Calculated properties

With DFT-r2SCAN, we obtain for the 11 O atoms (those within 4 Å of the defect) at an O vacancy (charge 0; the missing O was bonded to 2 Ga and 1 Zn; nearest metals Ga at 1.5 Å, Ga at 1.7 Å, Zn at 2.2 Å, Ga at 3.2 Å and Ga at 3.3 Å) in Ga-Zn-O in the amorphous phase (Ga:Zn at. ratio 2:1) (remark: not checked against measurements; a learned potential made the glass) a mean initial-state O 1s core-level shift (CLS) in binding energy vs. the same atoms without the defect of -0.04 eV.
With DFT-r2SCAN, we obtain for the 13 non-hydroxyl O atoms (those within 4 Å of the defect) at interstitial H (charge +1; as a hydroxyl; nearest metals Zn at 2.4 Å, Zn at 2.4 Å, Zn at 2.5 Å, Zn at 2.9 Å and Zn at 2.9 Å) in In-Zn-O in the amorphous phase (In:Zn at. ratio 1:3) (remark: not checked against measurements; a learned potential made the glass; without the cell's charged background, about 0.2 eV higher per unit of positive charge) a mean initial-state O 1s core-level shift (CLS) in binding energy vs. the same atoms without the defect of 0.08 eV.
With DFT-r2SCAN, we obtain for the 13 O atoms (those within 4 Å of the defect) at an O vacancy holding one H (charge -1; as H on metal; the missing O was bonded to 2 In and 1 Ga; nearest metals Ga at 1.8 Å, In at 2.2 Å, In at 2.2 Å, Ga at 3.4 Å and In at 3.5 Å) in amorphous mixed oxide of indium, gallium and zinc in the atomic proportions 2:3:1 (remark: not checked against measurements; a learned potential made the glass; it may ionize in a larger cell; metals trap two of the electrons, and in HSE06 such forms are almost never as stable as charge +1; includes a lasting rearrangement of the glass; without the cell's charged background, about 0.2 eV higher per unit of positive charge) a mean initial-state O 1s core-level shift (CLS) in binding energy vs. the same atoms without the defect of 0.12 eV.
With DFT-r2SCAN, we obtain for the 10 O atoms (those within 4 Å of the defect) at interstitial H (charge -1; as H on metal; nearest metals In at 1.8 Å, In at 2.0 Å, In at 2.8 Å, In at 3.2 Å and In at 3.3 Å) in amorphous In2O3 (remark: not checked against measurements; a learned potential made the glass; usually not the lowest form at this charge; without the cell's charged background, about 0.2 eV higher per unit of positive charge) a mean initial-state O 1s core-level shift (CLS) in binding energy vs. the same atoms without the defect of -0.15 eV.